Calculated properties

Sr2LaF8 (Immm) was studied in r²SCAN, where its rms displacement at 298 K (F, a) equals 0.125 Å, its rms displacement at 298 K (F, b) equals 0.111 Å and its rms displacement at 298 K (F, c) equals 0.116 Å.
Within r²SCAN, BaCu2Si2O7 (Pnma) is found to have a rms displacement at 298 K (Ba, a) of 0.089 Å, a rms displacement at 298 K (Ba, b) of 0.102 Å, a rms displacement at 298 K (Ba, c) of 0.092 Å, a rms displacement at 298 K (Cu, a) of 0.091 Å, a rms displacement at 298 K (Cu, b) of 0.071 Å and a rms displacement at 298 K (Cu, c) of 0.078 Å.
β-VO(PO4) (Pnma) was studied in r²SCAN, where its rms displacement at 298 K (V, a) equals 0.085 Å, its rms displacement at 298 K (V, b) equals 0.069 Å, its rms displacement at 298 K (V, c) equals 0.086 Å, its rms displacement at 298 K (P, a) equals 0.088 Å, its rms displacement at 298 K (P, b) equals 0.063 Å and its rms displacement at 298 K (P, c) equals 0.076 Å.
Within r²SCAN, PbAs2O6 (P-31m) is found to have a rms displacement at 298 K (Pb, c) of 0.096 Å, a rms displacement at 298 K (Pb, perpendicular to c) of 0.097 Å, a rms displacement at 298 K (As, c) of 0.073 Å, a rms displacement at 298 K (As, perpendicular to c) of 0.057 Å, a rms displacement at 298 K (O, c) of 0.086 Å and a rms displacement at 298 K (O, perpendicular to c) of 0.076 Å.
Within r²SCAN, Bi2SiO5 (C2/c) is found to have a rms displacement at 298 K (O, a) of 0.121 Å, a rms displacement at 298 K (O, b) of 0.125 Å and a rms displacement at 298 K (O, c) of 0.139 Å.
Within r2SCAN+rVV10, trigonal Lu2CAt2 (P-3m1, no. 164) is found to have a rms displacement at 298 K (Lu, c) of 0.085 Å, a rms displacement at 298 K (Lu, perpendicular to c) of 0.090 Å, a rms displacement at 298 K (C, c) of 0.097 Å, a rms displacement at 298 K (C, perpendicular to c) of 0.094 Å, a rms displacement at 298 K (At, c) of 0.101 Å and a rms displacement at 298 K (At, perpendicular to c) of 0.092 Å.
Within r2SCAN+U, NiTi2O5 (Cmcm) is found to have a rms displacement at 298 K (O, a) of 0.087 Å, a rms displacement at 298 K (O, b) of 0.074 Å and a rms displacement at 298 K (O, c) of 0.075 Å.
Within r²SCAN, tetragonal copper cadmium germanium sulfide (I-42m, no. 121) is found to have a rms displacement at 298 K (Cu, c) of 0.131 Å, a rms displacement at 298 K (Cu, perpendicular to c) of 0.127 Å, a rms displacement at 298 K (Cd, c) of 0.130 Å, a rms displacement at 298 K (Cd, perpendicular to c) of 0.115 Å, a rms displacement at 298 K (Ge, c) of 0.086 Å and a rms displacement at 298 K (Ge, perpendicular to c) of 0.088 Å.
Within r²SCAN, monoclinic strontium dialuminate (C2/c, no. 15) is found to have a rms displacement at 298 K (O, a) of 0.092 Å, a rms displacement at 298 K (O, b) of 0.086 Å and a rms displacement at 298 K (O, c) of 0.083 Å.
Within r²SCAN, triclinic PbCa2Si3O9 (P-1, no. 2) is found to have a rms displacement at 298 K (Si, a) of 0.075 Å, a rms displacement at 298 K (Si, b) of 0.077 Å, a rms displacement at 298 K (Si, c) of 0.075 Å, a rms displacement at 298 K (O, a) of 0.093 Å, a rms displacement at 298 K (O, b) of 0.097 Å and a rms displacement at 298 K (O, c) of 0.092 Å.
rhombohedral Ba7ScB6O18 (R-3, no. 148) was studied in r²SCAN, where its rms displacement at 298 K (Ba, c) equals 0.100 Å, its rms displacement at 298 K (Ba, perpendicular to c) equals 0.105 Å, its rms displacement at 298 K (Sc, c) equals 0.076 Å, its rms displacement at 298 K (Sc, perpendicular to c) equals 0.083 Å, its rms displacement at 298 K (B, c) equals 0.089 Å and its rms displacement at 298 K (B, perpendicular to c) equals 0.094 Å.
Within r²SCAN, monoclinic BaB2S4 (P2_1/c, no. 14) is found to have a rms displacement at 298 K (Ba, a) of 0.111 Å, a rms displacement at 298 K (Ba, b) of 0.109 Å, a rms displacement at 298 K (Ba, c) of 0.118 Å, a rms displacement at 298 K (B, a) of 0.098 Å, a rms displacement at 298 K (B, b) of 0.086 Å and a rms displacement at 298 K (B, c) of 0.088 Å.
RbKCd2P2 (P-3m1) was studied in r2SCAN+rVV10, where its rms displacement at 298 K (P, c) equals 0.178 Å and its rms displacement at 298 K (P, perpendicular to c) equals 0.098 Å.
Within r²SCAN, trigonal Cd2SrP2 (P-3m1, no. 164) is found to have a rms displacement at 298 K (Sr, c) of 0.097 Å, a rms displacement at 298 K (Sr, perpendicular to c) of 0.095 Å, a rms displacement at 298 K (Cd, c) of 0.109 Å, a rms displacement at 298 K (Cd, perpendicular to c) of 0.102 Å, a rms displacement at 298 K (P, c) of 0.095 Å and a rms displacement at 298 K (P, perpendicular to c) of 0.087 Å.
Within r2SCAN+rVV10, tetragonal strontium hydride iodide (P4/nmm, no. 129) is found to have a rms displacement at 298 K (Sr, c) of 0.154 Å, a rms displacement at 298 K (Sr, perpendicular to c) of 0.100 Å, a rms displacement at 298 K (H, c) of 0.180 Å, a rms displacement at 298 K (H, perpendicular to c) of 0.162 Å, a rms displacement at 298 K (I, c) of 0.143 Å and a rms displacement at 298 K (I, perpendicular to c) of 0.117 Å.
monoclinic Cu2Ba3Cs2Sb2S10 (C2/m, no. 12) was studied in r2SCAN+rVV10, where its rms displacement at 298 K (Cu, a) equals 0.158 Å, its rms displacement at 298 K (Cu, b) equals 0.125 Å, its rms displacement at 298 K (Cu, c) equals 0.134 Å, its rms displacement at 298 K (Sb, a) equals 0.109 Å, its rms displacement at 298 K (Sb, b) equals 0.109 Å and its rms displacement at 298 K (Sb, c) equals 0.116 Å.
orthorhombic AuCs3Si4 (Pmmn, no. 59) was studied in r²SCAN, where its rms displacement at 298 K (Cs, a) equals 0.183 Å, its rms displacement at 298 K (Cs, b) equals 0.207 Å, its rms displacement at 298 K (Cs, c) equals 0.173 Å, its rms displacement at 298 K (Au, a) equals 0.144 Å, its rms displacement at 298 K (Au, b) equals 0.144 Å and its rms displacement at 298 K (Au, c) equals 0.099 Å.
monoclinic Y2GeTe4 (C2/m, no. 12) was studied in r2SCAN+rVV10, where its rms displacement at 298 K (Te, a) equals 0.111 Å, its rms displacement at 298 K (Te, b) equals 0.107 Å and its rms displacement at 298 K (Te, c) equals 0.108 Å.
Within r2SCAN+rVV10, orthorhombic Ba6TeS4 (Cmcm, no. 63) is found to have a rms displacement at 298 K (Ba, a) of 0.104 Å, a rms displacement at 298 K (Ba, b) of 0.113 Å, a rms displacement at 298 K (Ba, c) of 0.115 Å, a rms displacement at 298 K (Te, a) of 0.102 Å, a rms displacement at 298 K (Te, b) of 0.127 Å and a rms displacement at 298 K (Te, c) of 0.156 Å.
Sr3AlSb3 (Cmce) was studied in r2SCAN+rVV10, where its rms displacement at 298 K (Sr, a) equals 0.118 Å, its rms displacement at 298 K (Sr, b) equals 0.117 Å, its rms displacement at 298 K (Sr, c) equals 0.113 Å, its rms displacement at 298 K (Al, a) equals 0.104 Å, its rms displacement at 298 K (Al, b) equals 0.101 Å and its rms displacement at 298 K (Al, c) equals 0.103 Å.
tetragonal Co2DyGe2 (I4/mmm, no. 139) was studied in r²SCAN, where its rms displacement at 298 K (Dy, c) equals 0.089 Å, its rms displacement at 298 K (Dy, perpendicular to c) equals 0.071 Å, its rms displacement at 298 K (Co, c) equals 0.076 Å, its rms displacement at 298 K (Co, perpendicular to c) equals 0.070 Å, its rms displacement at 298 K (Ge, c) equals 0.072 Å and its rms displacement at 298 K (Ge, perpendicular to c) equals 0.069 Å.
orthorhombic CoLaB3O7 (Cmme, no. 67) was studied in r2SCAN+U, where its rms displacement at 298 K (La, a) equals 0.063 Å, its rms displacement at 298 K (La, b) equals 0.068 Å, its rms displacement at 298 K (La, c) equals 0.071 Å, its rms displacement at 298 K (Co, a) equals 0.074 Å, its rms displacement at 298 K (Co, b) equals 0.056 Å and its rms displacement at 298 K (Co, c) equals 0.054 Å.
Bi2(SeO3)2(SeO4) (C2/c) was studied in r²SCAN, where its rms displacement at 298 K (O, a) equals 0.163 Å, its rms displacement at 298 K (O, b) equals 0.162 Å and its rms displacement at 298 K (O, c) equals 0.145 Å.
hexagonal InBeLa3S7 (P6_3, no. 173) was studied in r²SCAN, where its rms displacement at 298 K (La, c) equals 0.107 Å, its rms displacement at 298 K (La, perpendicular to c) equals 0.092 Å, its rms displacement at 298 K (Be, c) equals 0.097 Å, its rms displacement at 298 K (Be, perpendicular to c) equals 0.107 Å, its rms displacement at 298 K (In, c) equals 0.078 Å and its rms displacement at 298 K (In, perpendicular to c) equals 0.096 Å.